{"formula": "YOBr on arsenene", "xc": "r2SCAN+rVV10 with HSE06 band edges", "electron barrier from the lower sheet into the upper [eV]": 1.37}
{"formula": "Fddd Sc2S3(111) on R-3m LaCuO2(11-20)", "xc": "r2SCAN+rVV10", "work of separation [J/m²]": 1.20, "shortest distance across [Å]": 1.97, "interface dipole [eV]": 2.13}
{"formula": "PtSi3/a-HfSiO4 gate stack", "xc": "r2SCAN with HSE06 band edges", "remark": "a learned potential made the glass; doubtful", "hole barrier [eV]": 4.53}
{"formula": "PtSn(10-10) [P6_3/mmc]/CaZrO3(010) [Pnma], coincidence cell 2", "xc": "r2SCAN+rVV10", "remark": "this method failed a lab check: work of separation", "work of separation [J/m²]": 0.944}
{"formula": "RaZnO2", "sg": "P3_121, #152", "xc": "r²SCAN", "magnetic moment [μB per atom]": 0.00}
{"formula": "Al3Hf/a-Al2O3 gate stack", "xc": "r²SCAN", "remark": "a learned potential made the glass", "work function of the parted electrode [eV]": 4.08, "unrelaxed work of separation [J/m²]": 1.53}
{"formula": "film of Mg on AlGaAs2(110)", "xc": "r²SCAN", "interface energy [J/m²]": -0.153}
{"formula": "film of Y3TaO7(010) [C222_1] on BiVO4(010) [C2/c]", "xc": "r2SCAN+rVV10 with HSE06 band edges", "valence offset (film less substrate) [eV]": 0.807, "conduction offset (film less substrate) [eV]": 2.73}
{"formula": "Ag(111) deposited on Li2CO3(001)", "xc": "r2SCAN+rVV10 with HSE06 band edges", "electron barrier [eV]": 3.81}
{"formula": "film of HfGe2 on GaAs(001)", "xc": "r²SCAN", "interface energy [J/m²]": 0.0797}
{"formula": "Rh2S3(001) [Pbcn]/SrZrO3(001) [Pnma]", "xc": "r2SCAN+rVV10", "work of separation [J/m²]": 1.42, "shortest distance across [Å]": 2.09, "interface dipole [eV]": 1.77}
{"formula": "P6/mmm ZrB2(10-11) on P-43m Cu3TaS4(110)", "xc": "r2SCAN+rVV10", "remark": "this method failed a lab check: work of separation", "work of separation [J/m²]": 1.69}
{"formula": "ZnTe(111)B [F-43m]/Bi2Se3(0001) [R-3m]", "xc": "r2SCAN+rVV10", "work of separation [J/m²]": 0.228, "shortest distance across [Å]": 3.77, "interface dipole [eV]": -0.144}
{"formula": "PtTe2 on Mo0.75W0.25S2", "xc": "HSE06 with r2SCAN's spin-orbit shift", "computed lower sheet's gap [eV]": 2.06, "computed upper sheet's gap [eV]": 0.646}
{"formula": "film of PdIn on InGaP2(001)", "xc": "r2SCAN with HSE06 band edges", "remark": "this method failed a lab check: a barrier's change between two contacts on one III–V crystal; this method failed a lab check: a barrier's change between two nitrides or other such compounds on Si or Ge", "electron barrier [eV]": 1.00, "hole barrier [eV]": 0.730}
{"formula": "Cmc21 Bi2SiO5(110) on Fd-3m Si(110), fit 2", "xc": "r2SCAN+rVV10", "work of separation [J/m²]": 2.16, "shortest distance across [Å]": 1.66, "interface dipole [eV]": -1.48}
{"formula": "CaO2", "sg": "I4/mmm, #139", "xc": "r²SCAN", "computed band gap [eV]": 3.63}
{"formula": "Mg2ZnS3", "sg": "Cmc2_1, #36", "xc": "r2SCAN+rVV10", "density [g/cm³]": 2.71, "energy above competing phases [meV/atom]": 44, "cohesive energy [eV/atom]": 3.84}
{"formula": "Pm-3m SmRh(100) on Fm-3m TaN(100)", "xc": "r2SCAN+rVV10", "work of separation [J/m²]": 2.97, "shortest distance across [Å]": 2.12, "contact potential [eV]": 0.980}
{"formula": "ZrSi2(010) [Cmcm]/ZnSe(100) [F-43m], coincidence cell 2", "xc": "r2SCAN+rVV10", "remark": "this method failed a lab check: work of separation", "work of separation [J/m²]": 1.63}
{"formula": "Cmcm TlI(001) on P63/mmc BN(0001)", "xc": "r2SCAN+rVV10 with HSE06 band edges", "valence offset (film less substrate) [eV]": 1.31, "conduction offset (film less substrate) [eV]": -1.95}
{"formula": "Ru(10-10)/1L-InSe contact", "xc": "r2SCAN+rVV10 with HSE06 band edges", "remark": "the sheet didn't stay whole; this method failed a lab check: a barrier's change between two contacts, against spectra", "electron barrier [eV]": 1.07, "hole barrier [eV]": 1.35}
{"formula": "TaS2(0001) [P6_3/mmc]/Ru(0001) [P6_3/mmc]", "xc": "r2SCAN+rVV10", "work of separation [J/m²]": 2.30, "shortest distance across [Å]": 2.34, "contact potential [eV]": 0.923}
{"formula": "β-(In0.25Ga0.75)2O3/β-Al0.5In0.5GaO3 heterostructure on β-Al0.5In0.5GaO3(010)", "xc": "a dielectric-dependent hybrid + spin-orbit coupling", "remark": "this method failed a lab check: barrier for holes", "hole barrier from the first layer into the second [eV]": -0.130}